Computed values

We ran r²SCAN on a silicon–nitrogen defect pair (Si$_\text{In}$–N$_\text{O}$) in cubic indium sesquioxide (charge 0, C1 symmetry, local vibrational mode: the 6th highest of 7 found about its light atoms, in a phonon gap) (remark: the structure may be metastable in r2SCAN) and found that its normalized kinetic energy distribution (KED) weight in the mode for a neighboring In atom 2.21 Å away from the defect's N is 0.03, its mode KE fraction on one nearby O is 0.03 and its normalized kinetic energy distribution (KED) weight in the mode for a neighboring In atom 2.20 Å away from the defect's N is 0.02. We ran HSE06 on monoclinic Hf$_{0.5}$Zr$_{0.5}$O$_{2}$ (P21/c) alloyed with Ga and Nb at 12.5% and 12.5% of the metal sites, respectively (cell and ions relaxed to zero stress, single Hf$_{12}$Zr$_{12}$Ga$_{4}$Nb$_{4}$O$_{64}$ SQS cell) (remark: not checked against measurements) and found that its pseudocubic lattice parameter, shortest axis is 5.085 Å, its intermediate axis length of the pseudocubic unit cell is 5.097 Å and its longest pseudocubic lattice parameter is 5.322 Å.